Simulation summary

gas-phase dissociative electron attachment e⁻ + PCl2(NHtBu) → PCl(NHtBu) + Cl⁻ | PBE0-D3(BJ)//ωB97X-D3(BJ) (remark: not checked against measurements) | thermochemical threshold energy at 0 K: -0.08 eV
bare anatase TiO2(101), etch step HCl(g) → Cl (on 1 Ti) + H (on 1 O) (HCl splitting its H-Cl bond, starting over Ti and O), A = 1.16 nm² per surface cell | HSE06-D3(BJ)//r2SCAN+rVV10 (remark: not checked against measurements) | activation barrier (from the adsorbed state): 0.05 eV | transition-state energy (relative to the separated reactants): -0.52 eV | reverse barrier: 0.56 eV
perovskite-phase SrTiO3 with Hf occupying 1 of the Ti sites in 4 formula units, (110) film, 0% epitaxial strain, P1 structure, pseudocubic cell with a ≤ b | r2SCAN+rVV10 (remark: not checked against measurements; for one orientation of the dopants; omits the quantum motion that keeps real SrTiO3 non-polar; includes local shifts around the defects) | mean polar displacement of Ti along a: 0.046 Å | mean polar displacement of Ti along b: 0.047 Å | mean polar displacement of Ti along c: 0.064 Å
SiH3SiH* dissociation to SiH3* + SiH* on Si-terminated MoSi2(112) (tetragonal phase) | rev-vdW-DF2 | Si-Si distance in the transition state (breaking bond): 2.67 Å | magnitude of the transition state's imaginary frequency (rigid slab): 77 cm-1 | net Bader charge on the adsorbate in the transition state: 0.00 e | zero-point correction to the forward barrier: -0.03 eV
YRu2Si2 in I4/mmm | DFT-PBEsol (remark: not checked against measurements) | electron-phonon coupling constant λ: 0.287 | transport electron-phonon coupling constant λ_tr (along a): 0.298 | transport electron-phonon coupling constant λ_tr (along c): 0.300 | logarithmic average phonon energy ω_log: 20.7 meV
methylated amorphous SiO2 (a model of SiOCH), with 2.8 Si-CH3 and 1.4 OH per nm², reaction Mo(CO)6 → Mo(CO)5* + CO, 1.45 nm² cell, gas at 10 Pa | transition-state theory on optB88-vdW//r2SCAN+rVV10 (remark: r2SCAN+rVV10 missed its lab check on sticking probabilities; one patch of a glass that a learned potential made; the slab may have a lower form) | Arrhenius activation energy of the reaction from the adsorbed state (250 °C): 1.29 eV | log10 of the rate constant of the reaction from the adsorbed state in s⁻¹ (250 °C): 1.2 | log10 of the reverse rate constant in s⁻¹ (250 °C): 10.2 | log10 of the reaction probability per collision (250 °C): -9.6
aqueous cleavage of the Si-O bond of Si(CH3)2(CH2OC(O)(C(CH3)(=CH2)))-OCH2CH3 by OH⁻, explicit solvation by 3 further H2O, 1 mol dm⁻³ etchant, by an associative mechanism | ωB97M-V/SMD//B3LYP-D4 (remark: this method missed its lab check) | electronic energy of the reactant complex relative to the separated reactants: -40.5 kJ/mol | electronic energy of the first transition state relative to the separated reactants (Si-O forms and H transfer): -13.4 kJ/mol | electronic energy of the intermediate relative to the separated reactants (adduct): -38.2 kJ/mol | electronic energy of the second transition state relative to the separated reactants (Si-O breaks): -15.2 kJ/mol | electronic energy of the product complex relative to the separated reactants: -74.8 kJ/mol
clean α-Al2O3(0001), surface Al atom (bonded to 5 O; 1.5 Å below the adsorbate-free surface's top heavy atom) beside reacted BCl3 (split into BCl2 (on Al and O) and Cl (on Al)), surface coverage 0.73 nm⁻² | PBEsol ΔSCF on r2SCAN+rVV10 geometries (remark: its lab check passed, but had no case like this; other products may be lower) | core-level Al 2p3/2 binding-energy shift (relative to the substrate's own line): 0.31 eV
hydroxyl-covered monoclinic HfO2(-111) with OH densities of 2.3 nm⁻² (terminal) and 2.3 nm⁻² (bridging), surface Hf atom (bonded to 6 O, and to N of the adsorbate; 1.8 Å below the adsorbate-free surface's top heavy atom) beside the adsorbed product of the step O-Hf(NEtMe)3* → O-HfH(NEtMe)2* + MeN=CHMe (earlier: Hf(NEtMe)4 binds at O-H and loses NEtMe as HNEtMe), surface coverage 0.76 nm⁻² | r2SCAN+rVV10 (remark: the product may have lower forms) | shortest bond length Hf-O: 2.09 Å | longest bond length Hf-O: 2.28 Å | bond length Hf-N (to the adsorbate): 2.39 Å
wurtzite-structure Al0.67Sc0.33N with 8.33% of its cation sites occupied by Y, (0001) film, -3% biaxial strain, one Al28Sc16Y4N48 SQS, single-domain | r2SCAN+rVV10 (remark: not checked against measurements) | elastic constant C11: 291 GPa | elastic constant C12: 162 GPa | elastic constant C13: 130 GPa | elastic constant C33: 258 GPa | elastic constant C44: 71 GPa
4H-carborundum in P63mc, vacant Si site paired with C on the Si site, 4H polytype, charge -3, spin 1/2, on the hexagonal site of Si and the quasi-cubic site of Si, about Cs symmetry, nucleus: C with 4 C at 1.57 to 1.69 Å, part of the defect, 1.57 Å from the atom with the most spin | DD-PBE0 on HSE06 geometries | isotropic ¹³C hyperfine coupling a: -26.9 MHz | axial ¹³C hyperfine coupling b (A∥ = a + 2b): 0.79 MHz | net spin on the atom (in its Voronoi cell): -0.009 electrons
amorphous form of In2O3, O atom (bonded to 4 In; 2.90 Å from the defect) at an O vacancy holding one H (charge +1; as H on metal; the missing O was bonded to 3 In; nearest metals In at 2.2 Å, In at 2.2 Å, In at 2.3 Å, In at 3.8 Å and In at 3.8 Å) | DFT-r2SCAN (remark: not checked against measurements; a learned potential made the glass; without the cell's charged background, about 0.2 eV higher per unit of positive charge; with the core hole its sign may differ) | initial-state O 1s binding-energy shift (relative to its element's mean in the defect-free film): 0.35 eV | initial-state O 1s binding-energy shift (relative to the same atom without the defect): 0.09 eV
ordered Ge0.25Si0.75 in P-4m2, Sc dopant on a Ge site, alloy with an ordered atomic arrangement | DFT-r2SCAN (remark: may be far off, from a poor partition) | Bader charge of the Sc atom (defect charge +1): 1.51 e | Bader charge of the Sc atom (defect charge 0): 1.51 e | Bader charge of the Sc atom (defect charge -1): 1.52 e
KTaO3 in the ilmenite (FeTiO3-type) structure, R-3, stress-free | r2SCAN+rVV10 (remark: not checked against measurements; the ilmenite-type cell's phonons weren't tested) | mean bond length of K: 2.704 Å | effective coordination number of K: 6.2 | mean bond length of Ta: 1.986 Å | effective coordination number of Ta: 5.8
amorphous 1:1:4 indium-gallium-zinc oxide, Zn atom (bonded to 4 O at 1.89 to 1.98 Å), defect-free quenched configuration #3 | DFT-r2SCAN (remark: such values missed their lab check; a learned potential made the glass) | quadrupole coupling C_Q of ⁶⁷Zn: -13.3 MHz | field-gradient asymmetry η: 0.16
freestanding Hf0.5Zr0.5O2 membrane with (100) faces and 8 cation layers, derived from the tetragonal P42/nmc polymorph, layered order with alternate Hf and Zr planes, 3.6 × 3.6 × 5.2 Å reference cell for indices, -3% biaxial lattice strain, no surface passivation | r2SCAN+rVV10 (remark: not checked against measurements; the film left that phase as it relaxed, and what it became depends on the search) | mean bond length in cation layer 7 (counted from the face with the higher vacuum level): 2.117 Å | mean bond length in cation layer 8 (counted from the face with the higher vacuum level): 2.112 Å
hydrolysis of the In–P bond in the InP cluster model InCl2(H2O)-PH2 by H2O in aqueous solution, model with 3 extra explicit waters, bond hydrolysis in pure water | PBE0-D3(BJ)/SMD//B3LYP-D4 (remark: this method missed its lab check; the metal has fewer neighbors than in many solids, so may react far more easily than its film; the metal may hold too few waters; ωB97M-V's barriers on metals are below measured ones) | Gibbs energy barrier at 25 °C (largest rise from the reactants or any minimum reached first): 66.9 kJ/mol | log10 of the Eyring rate per bond in s⁻¹ (25 °C, in pure water): 1.1
tetragonal (P42/nmc) ZrO2 with In on 6.25% of the cation sites and Nb on 6.25% of the cation sites, stress-free, one quasi-random Zr28In2Nb2O64 cell | r2SCAN+rVV10 (remark: not checked against measurements) | Hill bulk modulus: 188 GPa | Hill shear modulus: 61 GPa
β-trisilicon tetranitride, La_{i} diffusion, path: the lowest for long-range travel along one line, charge +3 | DFT-PBEsol (remark: not checked against measurements) | migration barrier: 0.27 eV | migration volume (positive if pressure raises the barrier): -0.3 Å³ | slope of the migration barrier with tensile biaxial strain in the (001) plane: -20 meV/% | slope of the migration barrier with tensile strain under uniaxial stress along [100]: -6 meV/%
Si/Ti-terminated Ti5Si3(0001) with one Ti atom 5.1 Å below the surface replaced by Cl, optimized geometry has Cl off its nominal site | r2SCAN+rVV10 on rescaled rev-vdW-DF2 geometries (remark: the same calculation in rev-vdW-DF2 missed its lab check on pure metals; the slab may have a lower magnetic state; not fully relaxed) | substitution energy (Cl taken from gaseous HCl minus ½ H2, Ti returned to solid Ti): 2.06 eV
V_O + 2 H near the amorphous SiO2/amorphous InGaZnO4 interface, model 2, within non-crystalline SiO2, 5.7 Å from interface no. 2 | HISS (remark: one site in one model; the passivant doesn't stay bonded at the defect; includes a wider rearrangement of the stack; an unsure charge correction; not checked against measurements) | binding energy (positive if bound) relative to 2 free H atoms (Fermi level at the VBM of amorphous InGaZnO4): 11.32 eV | binding energy (positive if bound) relative to 2 free H atoms (Fermi level at mid-gap of amorphous InGaZnO4): 7.76 eV
cleavage of the Nb–O bond by HF in water for the NbO(OH)2-ONbO(OH)2 cluster model of Nb2O5, 3 additional explicit water molecules, 1 M etchant, pathway in which the metal first binds the incoming group | ωB97M-V/C-PCM//B3LYP-D4 (remark: this method missed its lab check; no saddle was found, so a constrained structure stands in for it; includes the metal's uptake of water; the metal may hold too few waters; forms with a further bridge, which can be much lower, were left out) | Gibbs energy of the second transition state relative to the separated reactants (Nb-O breaks, 25 °C): -23.1 kJ/mol
Ru(C2H5)Cp(CO)2 adsorbed on Ru(0001) precovered with 1.9 (Cp) per nm², lateral cell area: 1.59 nm² | r2SCAN+rVV10//rev-vdW-DF2 (remark: the same calculation in rev-vdW-DF2 missed its lab check on clean surfaces) | adsorption energy (negative if bound): -3.31 eV | change in adsorption energy from the clean surface (positive if weaker): 0.00 eV
interstitial hydrogen in amorphous indium zinc oxide (In:Zn = 5:1), sample #4, 174 atoms | HISS (remark: a learned potential made the glass; the activation energy is too high, to judge by measurements) | long-range migration barrier from the deepest site (charge +1): 1.77 eV
breakdown of CH2CCH already adsorbed on Al/Rh-terminated RhAl(110) into CH2C* and CH* | RPBE//rev-vdW-DF2 (remark: not checked against measurements) | reaction energy (each species adsorbed separately): 1.23 eV
Nb (columbium) in Im-3m, vacancy-mediated migration of Co, substituting for Nb, as a complex with a vacant Nb site | RPBE on r2SCAN geometries (remark: the same calculation in r2SCAN missed its lab check on differences between solutes) | activation energy of diffusion with equilibrium vacancies: 3.71 eV | activation energy of diffusion at a fixed vacancy concentration: 1.09 eV
free-standing h-BN monolayer with an Si adatom | dielectric-dependent range-separated hybrid r2SCAN (remark: the conduction band edge is a weakly bound state; such values missed their lab check) | transition level below conduction band (+1/0): 5.28 eV | transition level below conduction band (0/-1): 1.63 eV
the gas-phase dissociative electron attachment e⁻ + SOCl2 → SCl2⁻ + O | r2SCAN-D4//ωB97X-D3(BJ) (remark: not checked against measurements) | thermochemical threshold energy at 0 K: 2.41 eV
the gas-phase reaction HfCl3(OCH2CF3) → HfCl3 + OCH2CF3 | ωB97M(2)//PBE0-D3(BJ) (remark: not checked against measurements) | bond dissociation enthalpy at 298 K: 516.6 kJ/mol
L12 Al3Sc(111) / MnP-type NiSi(010) junction, listed from the bottom up, strained by up to 1.9%, each crystal's close-packed rows turned from the last one's by 14° | LAK + Landauer transport (remark: the same calculation in r2SCAN missed its lab check on sharp joins of pure metals; an idealized interface) | specific resistance: 1.85 fΩ m² | mean electron reflection probability: 50.3 % | Landauer conductance per area: 0.2725 ×10¹⁵ S/m²
the gas-phase dissociation IrCl(CO) → Ir(CO) + Cl | PBE0-D3(BJ)//ωB97X-D3(BJ) (remark: not checked against measurements) | bond dissociation energy at 0 K: 3.51 eV
the gas-phase reaction Si(OtBu)4 → Si(OH)(OtBu)3 + Me2C=CH2 | transition-state theory on PBE0-D3(BJ) (remark: not checked against measurements) | log10 of the high-pressure rate constant in s⁻¹ (200 °C): -10.6 | log10 of the high-pressure rate constant in s⁻¹ (300 °C): -6.2 | log10 of the high-pressure rate constant in s⁻¹ (400 °C): -3.1